Calculated properties

crystal	space group	case	theory	remark	result
monoclinic HfO2	P21/c	Y on Hf's site next to Y on Hf's site, charge -1, spin 1/2, about C1 symmetry, nucleus: Y with 7 O at 2.17 to 2.34 Å, part of the defect, 2.33 Å from the atom with the most spin	PBEsol on HSE06 geometries	a lower, rearranged state exists; the isotropic part lacks core polarization	isotropic ⁸⁹Y hyperfine coupling a 3.12 MHz; axial ⁸⁹Y hyperfine coupling b (A∥ = a + 2b) 0.05 MHz
amorphous indium gallium zinc oxide with an atomic ratio of In:Ga:Zn = 3:2:1	-	Ga atom (bonded to 4 O; 3.58 Å from the defect) at an O vacancy holding one H (charge -1; as H on metal; the missing O was bonded to 2 In and 2 Ga; nearest metals Ga at 1.7 Å, Ga at 1.9 Å, In at 2.9 Å, In at 3.4 Å and In at 3.4 Å)	LAK on r2SCAN geometries	such values missed their lab check; a learned potential made the glass; it may ionize in a larger cell; metals trap two of the electrons, and in HSE06 such forms are almost never as stable as charge +1; includes a lasting rearrangement of the glass	quadrupole coupling C_Q of ⁷¹Ga 21.8 MHz
low-density amorphous structure of InGaZnO₄ at 5.53 grams per cubic centimetre	-	mean spectrum of 8 random O atoms, non-defective cell, melt-quench realization 6, spectrum broadened by 1 eV, photon energies calibrated using the experimental ZnO peak	r2SCAN with half a core hole	not checked against measurements; a learned potential made the glass	peak cross-section of the O K-edge absorption (the only peak) 1.02 Mb
RhAl	#221	migration of the I interstitial, p(HI) = p(H₂) = 1 bar, assuming a dilute solution and no compound formation	RPBE + harmonic transition-state theory on rescaled r2SCAN geometries and vibrations	not checked against measurements; the small cell strains the interstitial, raising its energy; the small cell strains the saddle, raising its energy	log10 of the permeability in atoms/(m s) (100 °C) -147.8; log10 of the permeability in atoms/(m s) (400 °C) -74.5; log10 of the permeability in atoms/(m s) (800 °C) -40.4
GaN(0001), with H on three in four of the top Ga atoms	-	recoil ejection of GaH from the surface, GaH with 3 Ga-N bonds to the surface given a translational kick straight out along the normal, its Ga starting 1.55 Å under the highest atom, in a 1.05 nm² cell at 0 K	HSE06 on r2SCAN geometries	not checked against measurements	frozen-atom removal energy (to take neutral GaH far away with every atom frozen) 7.81 eV
diamond cubic Si	Fd-3m	N on Si's site next to interstitial O, net spin 0 μB at charge +1 and 1 μB at charge 0	HISS	such values missed their lab check	relaxation energy (charge +1, from the geometry of charge 0) 0.26 eV; relaxation energy (charge 0, from the geometry of charge +1) 0.83 eV
gaseous TaF4(OtBu)	-	name: (tert-butoxo)tetrafluorotantalum	G0W0@ωB97X-D3(BJ)//ωB97X-D3(BJ)	not checked against measurements	binding energy of occupied level 13 (counted from the highest, with levels of like energy grouped) 16.6 eV; binding energy of occupied level 14 (counted from the highest, with levels of like energy grouped) 16.7 eV; binding energy of occupied level 15 (counted from the highest, with levels of like energy grouped) 16.7 eV; binding energy of occupied level 16 (counted from the highest, with levels of like energy grouped) 17.1 eV; binding energy of occupied level 17 (counted from the highest, with levels of like energy grouped) 17.2 eV; binding energy of occupied level 18 (counted from the highest, with levels of like energy grouped) 19.7 eV
monoclinic ZrO₂	#14	Cl replacing O (Cl_O), oxygen site having 3 zirconium neighbours, mean distance 2.09 Å, excess of spin-up over spin-down worth 0 μB at charge +1 and 1 μB at charge 0	r2SCAN + one-dimensional multiphonon theory with HSE06 coupling	from an extrapolated curve; near or past the s-wave limit, so it only shows fast capture; such values missed their lab check badly, and real capture can be far faster	direct multiphonon capture cross-section at 300 K (electron capture at charge +1) 4.2e-14 cm²